trigonal U2Sr2Rb2O9 [P-3m1] by r²SCANh => calculated band gap 3.25 eV
GaMoO3 [C2/m] by r²SCAN+U => calculated band gap 2.50 eV